Compound  Space group  Case  Theory  Remark  Result
hexagonal Sr<sub>2</sub>NiCuSb<sub>2</sub>  P-6m2  neutral nickel-site vacancy, 24-atom simulation cell, with respect to the elemental phases  r2SCAN  -  ΔE<sub>f</sub> -0.07 eV
Ba3Ca3As2P4  P-62m  Ga substituting for As, 1 in 6  PBEsol  -  net magnetic moment of the simulation cell (spin only) 2 Bohr magnetons; maximum local spin moment 0.343 Bohr magnetons
orthorhombic La<sub>2</sub>Pt<sub>4</sub>AlSi<sub>3</sub>  C222  neutral interstitial aluminum, simulation box of 30 atoms  HSE06  -  N(E) within ~0.4 eV of E<sub>F</sub> 0.341 states/eV per atom
chalcopyrite ZnSnAs<sub>2</sub>  -  selenium-on-zinc substitution, 1/10 substitution  AM05  doubtful: it includes the strain energy of another functional's geometry  substitution energy E<sub>sub</sub> 1.97 eV
Ta2Nb3Ru  Cmmm  (010) surface, 20.4 Å film  r2SCAN  -  E<sub>vac</sub> − E<sub>F</sub> 4.44 eV
cubic Sr<sub>2</sub>FeNbO<sub>6</sub>  Fm-3m  -  PBEsol  not the ground state; doubtful: the moment doesn't fit the electron count, so bands are partly filled on this k-mesh  theoretical energy separation between the highest filled and lowest empty states 0.000 eV
tetragonal ordered BaIn<sub>3.5</sub>Al<sub>0.5</sub>  P-4m2  neutral barium-site vacancy, simulation box of 30 atoms  HSE06  -  N(E) within ~0.4 eV of E<sub>F</sub> 0.267 states/eV per atom
tetragonal BaCuGa<sub>3</sub>(100) surface  I4mm  slab thickness = 8.8 Å  LDA  -  E<sub>vac</sub> − E<sub>F</sub> 3.59 eV
trigonal CaBiSbO<sub>6</sub>  P312  -  mTASK  -  conduction-band effective mass 0.63 m_0
tetragonal MgLa<sub>2</sub>Al<sub>7</sub>  P-4m2  lead-on-aluminum substitution (site 2 of 5), 1/28 substitution  optB86b-vdW  doubtful: it includes the strain energy of another functional's geometry  substitution energy E<sub>sub</sub> 1.11 eV
RhAsS  Pca21  (010) surface, 11.5 Å film  HSE06  -  ionization energy 5.32 eV
hexagonal Mg<sub>2</sub>RuGa  P6<sub>3</sub>/mmc  -  HSE06  -  N(E) within ~0.4 eV of E<sub>F</sub> 0.422 states/eV per atom
monoclinic Hf<sub>2</sub>Ta<sub>3</sub>VC<sub>6</sub>(100) surface  C2/m  slab thickness = 9.4 Å  r²SCAN+SOC  doubtful: it includes the strain energy of another functional's geometry  surface energy per unit area 3.67 J m⁻²
rhombohedral Hf<sub>4</sub>TeSe<sub>3</sub>H<sub>4</sub>I<sub>4</sub>  R3m  -  PBE0-1/3  -  theoretical energy gap 3.46 eV
monoclinic MgCr<sub>5</sub>Te<sub>3</sub>Se<sub>5</sub>  Cm  -  SevenNet-0 (machine-learned potential)  -  bulk elastic modulus 59 GPa
monoclinic Bi<sub>2</sub>Sb<sub>4</sub>STe<sub>8</sub>  Cm  freestanding sheet, 1-layer  HSE06+D3  -  ionization energy 5.32 eV
tetragonal CaMg<sub>4</sub>Pd<sub>2</sub>(001) surface  P4<sub>2</sub>/mnm  slab thickness = 6.6 Å  HSE06  doubtful: it includes the strain energy of another functional's geometry  surface energy per unit area 0.90 J m⁻²
monoclinic Pt<sub>5</sub>Cu<sub>7</sub>  C2/m  neutral copper on the platinum site (site 3 of 3), simulation box of 36 atoms  PBEsol  -  N(E) within ~0.4 eV of E<sub>F</sub> 0.627 states/eV per atom
tetragonal Ir<sub>2</sub>CuZn  P4mm  -  r2SCAN  -  N(E) within ~0.2 eV of E<sub>F</sub> 0.702 states/eV per atom; Fermi-surface average of v<sub>F</sub> 3.724 10⁵ m/s
tetragonal Ba<sub>4</sub>SrCa<sub>3</sub>Bi<sub>4</sub>  I-42m  -  PET-OMat-S (machine-learned potential)  -  atomic volume 41.1 A^3/atom
Ti4NiZn  P4/mmm  (110) surface, 6.3 Å film  r²SCAN+rVV10  -  E<sub>vac</sub> − E<sub>F</sub> 4.07 eV
tetragonal YIrInGa<sub>4</sub>  P4/mmm  neutral indium on the gallium site, simulation box of 28 atoms  r2SCAN  -  mean outward relaxation of the nearest neighbours around the defect 0.074 angstrom; maximum host-atom displacement 0.091 angstrom
orthorhombic FeCo<sub>6</sub>Ga<sub>5</sub>(010) surface  Cmmm  slab thickness = 18.1 Å  PBEsol  -  mean NN distance 2.415 angstrom; slab thickness between the outermost nuclei 16.48 angstrom; closest atom–atom distance 2.338 angstrom
Ru2BC3  Fmm2  -  r2SCAN  -  atomic volume 9.0 A^3/atom